Computed values

TM predicts that LiCu2BiS4 (I-42m, no. 121) has a calculated band gap of 0.00 eV.
hybrid DFT (HSE06) predicts that Y3FeZn2 (P4/mmm) (remark: doubtful: the cell isn't fully relaxed) has a calculated band gap of 0.00 eV.